According to HSE06 hybrid DFT, an O vacancy in the near-interface region of SiO2 on polar-face 4H-SiC (SiO2/4H-SiC interface #2 (C-face, (000-1)), 1.7 Å on the amorphous SiO2 side, bonded to 2 Si) (remark: one site in one model; a metastable level; this method missed its lab check) has a defect level (+2/+1) above E_V of 4H-SiC of 0.82 eV, an ε(+2/+1) relative to the conduction band minimum of 4H-SiC, measured downward of 2.31 eV, a thermodynamic transition level ε(+2/+1) relative to the valence band maximum of amorphous SiO2 of 3.10 eV, an E_CBM(a-SiO2) − ε(+2/+1) of 4.37 eV, a defect level (+1/0) above E_V of 4H-SiC of 0.80 eV and an ε(+1/0) relative to the conduction band minimum of 4H-SiC, measured downward of 2.34 eV.
According to RPBE on rescaled r2SCAN geometries, a neutral Si vacancy in TiSi2 (space group Cmcm) (the lowest of the inequivalent Si sites, removed Si referred to the pure element) (remark: not checked against measurements) has an E_form of 0.70 eV.
At the r2SCAN+rVV10 level, a surface Ru atom (bonded to 9 Ru, and to Cl of the adsorbate; 1.2 Å below the adsorbate-free surface's top heavy atom) beside intact adsorbed SiMe3Cl on (2×2)-O_hcp/Ru(0001) at θ_O = 0.25 (adsorbed at an areal density of 0.99/nm²) (remark: at best metastable, as a reacted form is lower) shows a smallest bond length d(Ru–Ru) of 2.58 Å, a length of the longest ruthenium–ruthenium bond of 2.72 Å and a ruthenium–chlorine bond distance to the adsorbate of 2.54 Å.
At the DD-RSH-CAM + a hydrogenic model with r2SCAN's band mass level, an interstitial H atom in beta-MoSi2 (space group P6222, no. 180) (remark: an unsure finite-size correction; this method missed its lab check) shows a charge-state transition level (0/+) referenced to the VBM of 0.36 eV and a charge-state transition level (0/+) under the CBM of 0.00 eV.
At the LAK level, orthorhombic Ba3Li4Sb4 (space group Immm, no. 71) (structure optimized with r2SCAN, axes chosen so that c > b > a) (remark: without dispersion, so weakly bound layers or chains may lie too far apart; its Fermi surface is small, so slight doping could change this greatly; it has a gap, or nearly one, in some functional, so may be no metal) shows an average Fermi velocity of 2.43 ×10⁵ m/s.
At the DFT (PBEsol) level, C (space group Fd-3m) (in shear on (001) along [100], other stresses relaxed) (remark: past the first instability in r2SCAN) shows a true (Cauchy) shear stress when sheared by 31.5% of 134.3 GPa, a true (Cauchy) shear stress when sheared by 35% of 136.7 GPa, a true (Cauchy) shear stress when sheared by 38.5% of 135.7 GPa and a true (Cauchy) shear stress when sheared by 42% of 129.1 GPa.
At the DD-PBE0 on HSE06 geometries level, a N atom occupying an O lattice site in alpha-quartz GeO2 (0 charge state, S = 1/2, symmetry close to C1) shows a net unpaired spin on all germanium atoms combined of 0.00 electrons, a net unpaired spin on all nitrogen atoms combined of 0.93 electrons and a net unpaired spin on all oxygen atoms combined of 0.06 electrons.
According to HSE06 on r2SCAN geometries, Sn_i in amorphous InGaZnO4 (E_F at midgap) (remark: not checked against measurements; a learned potential made the glass) has a lowest-energy charge state of 4 e.
At the LAK with a full core hole on r2SCAN geometries level, an O atom (neighbours Zn at 1.91 Å (which has 4 O), Zn at 2.04 Å (4 O), In at 2.18 Å (6 O), In at 2.25 Å (5 O)) in low-density a-InGaZnO4 (ρ = 5.53 g/cm³) (non-defective cell, melt-quench realization 1, spectrum broadened by 1 eV, photon energies calibrated using the experimental ZnO peak) (remark: such values missed their lab check; a learned potential made the glass) shows an E_onset (O K-edge, σ = 0.25 Mb) of 531.71 eV, a centroid energy of the O K-edge absorption spectrum between 528 and 548 eV of 538.39 eV, an energy of the 1st of 6 peaks in the oxygen K-edge X-ray absorption spectrum of 533.3 eV, an O K-edge photoabsorption peak location (no. 2 of 6) of 535.5 eV, a hν at O K-edge XAS peak 3 of 6 of 537.7 eV and an energy of the 4th of 6 peaks in the oxygen K-edge X-ray absorption spectrum of 539.7 eV.
According to transition-state theory on optB88-vdW//r2SCAN+rVV10, the reaction O-H* + Ru(tmm)(CO)3 → O-Ru(CO)3(tmm·H)* (Ru(tmm)(CO)3 = tricarbonyl(trimethylenemethane)ruthenium) at a full inhibitor layer of 1,2,4-triazole (bound by triazole + OH* → C2H2N3* + H2O; 3.4 per nm²), less one molecule per cell, on amorphous SiO2 with 4.1 OH/nm² (surface cell area 1.45 nm², p = 10 Pa) (remark: not checked against measurements; one patch of a glass that a learned potential made; the product can fall back, so it assumes a further step that takes 1 s; the slab has a lower form; with estimated vibrations) has a log10(net TOF / s⁻¹) at 150 °C, without competing reactions of -7.9, a log10(net TOF / s⁻¹) at 250 °C, without competing reactions of -8.8 and a log10(net TOF / s⁻¹) at 350 °C, without competing reactions of -9.7.
According to r2SCAN meta-GGA, a Zn atom (bonded to 4 O; 3.02 Å from the defect) at interstitial H (charge -1; as H on metal; nearest metals In at 1.9 Å, In at 2.1 Å, Ga at 2.2 Å, Zn at 3.0 Å and Zn at 3.1 Å) in a-In–Ga–Zn–O with cation ratio In:Ga:Zn = 5:1:3 (remark: not checked against measurements; a learned potential made the glass; usually not the lowest form at this charge; without the cell's charged background, about 0.2 eV higher per unit of positive charge; with the core hole its sign may differ) has a Zn 1s binding energy shift in the initial-state approximation, relative to the Zn mean in the pristine film of 0.01 eV and an initial-state Zn 1s core-level shift (CLS) from the same atom's binding energy in the pristine structure of -0.23 eV.
According to optB88-vdW//rev-vdW-DF2, H loss from adsorbed MoO(NH3)(OH) to give MoO(NH2)(OH)* and H* on β-Mo2N(001) with Mo/N termination (remark: this method puts whole depositions too far uphill) has a reaction energy relative to isolated adsorbed species, without coadsorbate interactions of -0.31 eV.
At the HSE06 on r2SCAN+rVV10 geometries level, sphalerite-structure AlN:La (16.7 at.% of cations) (stress-free, Al40La8N48 SQS supercell, one configuration) (remark: not checked against measurements) shows a ΔE vs. wurtzite (B4) of 1.4 meV per formula unit.
At the RPBE level, 6-atom Ru cluster on the Pt(111) surface (non-reacted adsorption configuration) (remark: the same calculation in r2SCAN+rVV10 missed its lab check; its magnetic state differs between methods) shows an energy of the heaped or upright form less the flat-lying form of 0.48 eV.
According to r2SCAN+rVV10, the reaction Sn (adatom) + Ga (top layer) → Sn (top layer) + Ga (adatom) (an adatom's exchange into the top layer) on GaSb(110) surface without adsorbates (slab model with a 1.58 nm² lateral cell) (remark: not checked against measurements) has an E_act of 1.05 eV and a barrier for the reverse reaction of 1.15 eV.
According to r2SCAN+rVV10, the reaction Al-N + H2 → Al-H + H-N of one molecule with one Al-N bond in AlN in non-crystalline form (at one 1.97 Å bond picked as typical, with the attacked Al bonded to 4 N, and the leaving N to 4 Al at angles of 89°, 107° and 112° to the bond, in the product) (remark: a learned potential made the glass; other bonds change too) has an attacked-Al Bader charge of 2.39 e, an AIM charge on the departing nitrogen atom of -1.96 e, a QTAIM charge of the molecule's attacking H atom of -0.82 e and a transferred-H Bader charge of 0.32 e.
At the r2SCAN+rVV10 level, the reaction SiH4(g) → SiH3* + H* (dissociative adsorption; SiH3 goes to the N atom and H to the Ga atom) at two bonded surface atoms (bare Ga and bare N) on clean GaN(10-10) (1.32 nm² cell) shows a Bader charge of reacting Ga (TS) of 1.61 e, a Bader charge of reacting N (TS) of -1.67 e, a Bader charge of reacting Si (TS) of 2.77 e and a Bader charge of reacting H (TS) of -0.67 e.
According to r2SCAN on r2SCAN+rVV10 geometries, a surface Si atom (bonded to 3 Si, and to O of the adsorbate; 0.4 Å below the adsorbate-free surface's top heavy atom) beside intact adsorbed Cr(CO)6 on clean Si(100)-p(2×2) with buckled dimers (adsorbed at an areal density of 0.85/nm²) has a ground-state q_Bader(Si) of 0.12 e.
According to r2SCAN+rVV10, a shorted capacitor of monoclinic (P21/c) ZrO2 (001) between Ru(0001) electrodes (8 cation planes thick, clamped to the polar phase's lattice, twofold axis a along the polar phase's long axis, hcp Ru strained to fit the film, abrupt single-domain model, planes counted from an interface, mean of both sides) (remark: not checked against measurements; the electrode is strained by up to 5.5%) has a local density of states at the Fermi energy in cation plane 1 of 0.10 per eV per cation, a local density of states at the Fermi energy in cation plane 2 of 0.00355 per eV per cation, a local density of states at the Fermi energy in cation plane 3 of 0.000225 per eV per cation and a local density of states at the Fermi energy in cation plane 4 of 1.2e-05 per eV per cation.
At the r2SCAN meta-GGA level, an interstitial S atom in tetragonal Al2Cu (space group I4/mcm, no. 140) (S absorbed from S2 gas into its preferred site, coordinated to 4 Al) (remark: not checked against measurements) shows a solution energy E_sol excluding zero-point energy of -0.21 eV and a zero-point-corrected energy of solution ΔE_sol of -0.18 eV.
At the r2SCAN+rVV10 level, Zr(NMe2)4 adsorbed on fluorinated monoclinic HfO2(001), with 7.6 bridging F per nm² (coverage 0.95 per nm², intact) (remark: one of several forms of this termination; the surface is metastable, as it has a lower form) shows a deformation energy of the surface of 1.38 eV, an adsorbate contribution to the deformation energy of 2.52 eV, an interaction energy of the deformed adsorbate and surface of -7.48 eV and an E_c^nl contribution to E_ads of -1.21 eV.
At the one-shot HSE06 on r2SCAN+rVV10 orbitals and geometries level, an unsupported 6-cation-layer ZrO2 (-111) slab cleaved from the monoclinic P21/c phase (bare, doped with 1 La for Zr and 1 interstitial H per 44 Å² cell, dopants in the second cation layer) (remark: not checked against measurements; the k-mesh can miss a band edge) shows an ionization potential (IP) at the face nearest the dopants of 7.82 eV, an ionization energy (IE) on the side opposite the dopants of 7.20 eV, an electron affinity E_ea of the film face nearer the dopant atoms of 3.11 eV, an electron affinity of the far surface of 2.50 eV and a calculated E_gap (counting any surface states) of 4.70 eV.
At the r2SCAN meta-GGA level, pristine, atomically flat bcc Mo(100) (surface cell area 159 Å²) (remark: the bare face reconstructs in this cell) shows a relative change of the spacing between the first and second atomic layers on relaxation of -8.2 %.
At the r2SCAN + Boltzmann transport with a constant relaxation time level, cubic Nb3Rh (space group Pm-3n, no. 223) (r2SCAN lattice parameters and atomic positions) (remark: this method missed its lab check on Hall coefficients for a constant mean free path) shows an ordinary Hall effect (OHE) coefficient at 295 K (weak field, negative for electrons) of -0.021 ×10⁻¹⁰ m³/C.